Calculated properties

trigonal InSiTe3 [P-31m], Ge atom occupying an In lattice site (GeIn) by the study of a defect in HSE06 (with r2SCAN+rVV10's lattice and size correction) => donor level below the CBM (HSE06) 0.82 eV, EA − E_VBM of the defect (HSE06) 0.37 eV, HSE06 ionization energy of the deepest defect level, measured from the nearer band edge 0.37 eV
orthorhombic SbAsSe3 [Pnma], As interstitial (As_i) by a hydrogen-like model (on r2SCAN+rVV10's band mass) (remark: a hydrogen-like estimate) => donor level below the CBM (HSE06) 0.00 eV
monoclinic PdSeO3 (palladium selenite) [C2/m], Ag in an interstitial position (Ag_i) by the study of a defect in HSE06 (with r2SCAN+rVV10's lattice and size correction) => donor level below the CBM (HSE06) 0.65 eV, HSE06 ionization energy of the deepest defect level, measured from the nearer band edge 0.65 eV
orthorhombic InSbSe3 [Pnma], Ge atom occupying an In lattice site (GeIn) by the study of a defect in HSE06 (with r2SCAN's lattice and size correction) => donor level below the CBM (HSE06) 0.49 eV, EA − E_VBM of the defect (HSE06) 1.24 eV, HSE06 ionization energy of the deepest defect level, measured from the nearer band edge 0.49 eV
Al2WO6 [P-31m], Sn on Al's site by the study of a defect in HSE06 (with r2SCAN's lattice and size correction) => donor level below the CBM (HSE06) 0.59 eV, HSE06 ionization energy of the deepest defect level, measured from the nearer band edge 0.59 eV
orthorhombic As4S3 (tetraarsenic trisulfide) [Pnma], Zn in an interstitial position (Zn_i) by the study of a defect in HSE06 (with r2SCAN+rVV10's lattice and size correction) => donor level below the CBM (HSE06) 1.32 eV, EA − E_VBM of the defect (HSE06) 2.47 eV, HSE06 ionization energy of the deepest defect level, measured from the nearer band edge 1.32 eV
orthorhombic ordered Hg0.75Cd0.25Se [Pmn21], Cd interstitial (Cd_i) by a hydrogen-like model (on r2SCAN+rVV10's band mass) (remark: a hydrogen-like estimate) => donor level below the CBM (HSE06) 0.00 eV, HSE06 ionization energy of the deepest defect level, measured from the nearer band edge 0.01 eV
rhombohedral CdGa4P4S [R3m], Ti atom occupying a Cd lattice site (TiCd) by the study of a defect in HSE06 (with r2SCAN's lattice and size correction) => donor level below the CBM (HSE06) 1.31 eV, HSE06 ionization energy of the deepest defect level, measured from the nearer band edge 1.02 eV
wurtzite BP [P63mc], Se on P's site by a hydrogen-like model (on r2SCAN's band mass) (remark: a hydrogen-like estimate) => donor level below the CBM (HSE06) 0.06 eV, HSE06 ionization energy of the deepest defect level, measured from the nearer band edge 0.06 eV
wurtzite gallium nitride, F in an interstitial position (F_i) by the study of a defect in HSE06 (with r2SCAN's lattice and size correction) => donor level below the CBM (HSE06) 2.52 eV, EA − E_VBM of the defect (HSE06) 0.68 eV, HSE06 ionization energy of the deepest defect level, measured from the nearer band edge 0.68 eV
monoclinic InTa3O9 [P21/m], F atom occupying an O lattice site (FO) by a hydrogen-like model (on r2SCAN's band mass) (remark: a hydrogen-like estimate) => donor level below the CBM (HSE06) 0.00 eV, HSE06 ionization energy of the deepest defect level, measured from the nearer band edge 0.00 eV
orthorhombic Bi2O2S (bismuth oxysulfide) [Pnnm], vanadium atom occupying a Bi lattice site by the study of a defect in HSE06 (with r2SCAN's lattice and size correction) => donor level below the CBM (HSE06) 0.75 eV, HSE06 ionization energy of the deepest defect level, measured from the nearer band edge 0.75 eV
3C-SiC [F-43m], Cr on Si's site by the study of a defect in HSE06 (with r2SCAN's lattice and size correction) => donor level below the CBM (HSE06) 2.05 eV, HSE06 ionization energy of the deepest defect level, measured from the nearer band edge 0.18 eV
CdInPS [R3m], Mo on In's site by the study of a defect in HSE06 (with r2SCAN+rVV10's lattice and size correction) => donor level below the CBM (HSE06) 0.19 eV, HSE06 ionization energy of the deepest defect level, measured from the nearer band edge 0.19 eV
rhombohedral Ba3W2O9 [R-3c], F atom occupying an O lattice site (FO) by the study of a defect in HSE06 (with r2SCAN's lattice and size correction) => donor level below the CBM (HSE06) 1.48 eV, EA − E_VBM of the defect (HSE06) 3.85 eV, HSE06 ionization energy of the deepest defect level, measured from the nearer band edge 1.48 eV
Ag2GeSe2S [Cmc21], interstitial Ni by the study of a defect in HSE06 (with r2SCAN+rVV10's lattice and size correction) => donor level below the CBM (HSE06) 0.32 eV, HSE06 ionization energy of the deepest defect level, measured from the nearer band edge 0.32 eV
orthorhombic CsNa2AuS2 [Pnnm], Ga atom occupying a Na lattice site (GaNa) by the study of a defect in HSE06 (with r2SCAN+rVV10's lattice and size correction) => donor level below the CBM (HSE06) 1.76 eV, HSE06 ionization energy of the deepest defect level, measured from the nearer band edge 1.42 eV
ZrO2 [Pca21], Cl on O's site by the study of a defect in HSE06 (with r2SCAN's lattice and size correction) => donor level below the CBM (HSE06) 0.54 eV, EA − E_VBM of the defect (HSE06) 4.99 eV, HSE06 ionization energy of the deepest defect level, measured from the nearer band edge 0.54 eV
Ba2Nb2O7 [C2/m], I on O's site by the study of a defect in HSE06 (with r2SCAN's lattice and size correction) => donor level below the CBM (HSE06) 1.63 eV, EA − E_VBM of the defect (HSE06) 4.76 eV, HSE06 ionization energy of the deepest defect level, measured from the nearer band edge 1.63 eV
zinc silicate-III [Pnma], Sb atom occupying a Zn lattice site (SbZn) by a hydrogen-like model (on r2SCAN's band mass) (remark: a hydrogen-like estimate) => donor level below the CBM (HSE06) 0.12 eV
monoclinic SnSiO3 [P2/c], Fe atom occupying a Sn lattice site (FeSn) by the study of a defect in HSE06 (in r2SCAN's lattice) => donor level below the CBM (HSE06) 2.86 eV, EA − E_VBM of the defect (HSE06) 2.53 eV, HSE06 ionization energy of the deepest defect level, measured from the nearer band edge 0.93 eV
orthorhombic Cd3Zn2TeSe4 [Imm2], Cr atom occupying a Cd lattice site (CrCd) by the study of a defect in HSE06 (with r2SCAN+rVV10's lattice and size correction) => donor level below the CBM (HSE06) 0.99 eV, HSE06 ionization energy of the deepest defect level, measured from the nearer band edge 0.31 eV
Cu2ZnSiSe2S2 [C2], V on Cu's site by the study of a defect in HSE06 (with r2SCAN's lattice and size correction) => donor level below the CBM (HSE06) 0.38 eV, HSE06 ionization energy of the deepest defect level, measured from the nearer band edge 0.38 eV
trigonal Sr2SBr2 [P-3m1], W atom occupying a Sr lattice site (WSr) by the study of a defect in HSE06 (with r2SCAN+rVV10's lattice and size correction) => donor level below the CBM (HSE06) 1.00 eV, EA − E_VBM of the defect (HSE06) 4.26 eV, HSE06 ionization energy of the deepest defect level, measured from the nearer band edge 1.21 eV